Q: What does HSE03 give for ordered Ba0.375Sr0.625Sn2 in #6?
A: The atomic volume is 34.9 Å³/atom.

Q: What does r²SCAN+rVV10 give for Ir2 O8 Ta1 V1 in #71 ((001) in-plane biaxial strain of +1%)?
A: The average DOS within approximately ±0.4 eV of the Fermi level is 0.309 states/eV per atom, the degree of spin polarisation around E_F is 29.53 % and the largest on-site spin moment is 1.126 μ_B.

Task: estimate the N12 result for Cu3 S4 Sc1 in #65.
Answer: average DOS within approximately ±0.2 eV of the Fermi level 0.550 states/eV per atom

Task: estimate the LDA result for Co1 Ir1 O6 Y1 in #149 (remark: not the ground state).
Answer: net magnetization 0.28 μB/atom